Simulation summary

According to r2SCAN+D3(BJ)-ATM, As substituting for O in MgCdZn2O4 in I-4 (1 in 16) has a theoretical HOMO-LUMO gap of 0.000 eV.

At the SevenNet-l3i5 (machine-learned potential) level, the (10-11) facet of trigonal Mg6PtAg2 in P-3m1, trigonal (14.7 Å film) shows a γ_surf of 0.50 J/m^2.

At the DFT (PBEsol) level, Ni substituting for Pt (10-fold site) in CaPt4Ga6 in P-6m2 (1 in 12) shows a density of electronic states g(E) within roughly 0.4 eV on either side of the Fermi level of 0.371 states/eV per atom.

At the r2SCAN+D3(BJ) level, 1T-tantalum carbosulfide shows a density of electronic states g(E) within roughly 0.2 eV on either side of the Fermi level of 0.247 states/eV per atom.